Q: What does HSE06 on r2SCAN geometries give for an O atom (bonded to 2 Ga and 2 Zn; 2.68 Å from the defect) at an O vacancy holding one H (charge +1; as H on metal; the missing O was bonded to 2 Ga and 1 Zn; nearest metals Zn at 2.2 Å, Ga at 2.2 Å, Ga at 2.4 Å, Zn at 2.8 Å and Ga at 3.2 Å) in glassy InGaZnO4 (remark: such values missed their lab check; a learned potential made the glass)?
A: The oxygen-17 quadrupolar coupling C_Q is -3.03 MHz.